r2SCAN+rVV10 gives initially bare Au(111), after adsorbing 4.6 F per nm² (0.87 nm² cell) an average Bader charge of added F at an fcc hollow site, bonded to 3 Au of -0.64 e and an average d(F–Au) (added F at fcc site, bound to 3 Au) of 2.341 Å. r2SCAN+rVV10 gives α-cristobalite SiO2(101) in reconstructed form, with surface NH2, after adsorption of 0.6 HCl per nm² (1.63 nm² surface cell) (remark: the surface is metastable, as it has a lower form) a mean Bader charge (added Cl held by hydrogen bonds alone) of -0.77 e. r2SCAN+rVV10 predicts that AlN(0001), with NH2 on three in four of the top Al atoms and NH3 on the rest, after adsorbing 1.0 HCl per nm² (1.00 nm² cell) (remark: a rebuilt layer, which a real surface needn't reach; the polar slab has an unscreened field) has a mean Bader charge (added Cl held by hydrogen bonds alone) of -0.79 e. r2SCAN+rVV10 predicts that 4H-SiC(0001) (top Si atoms each bonded to one H) after replacing 3.1 H/nm² with Cl (0.98 nm² surface cell) (remark: on the hexagonally stacked one of this polytype's two terraces) has a mean Bader charge of added Cl bonded to 1 Si of -0.78 e and a mean Cl-Si bond length for added Cl bonded to 1 Si of 2.068 Å. r2SCAN+rVV10 predicts that initially unpassivated molybdenum (211) surface with nitrogen adsorbed to an areal density of 12.4 atoms/nm² (0.97 nm² surface cell) (remark: a rebuilt layer, which a real surface needn't reach; r2SCAN+rVV10's magnetism here may be an artefact) has a mean Bader charge of added N bonded to 3 Mo of -1.25 e and a mean N-Mo bond length for added N bonded to 3 Mo of 1.994 Å.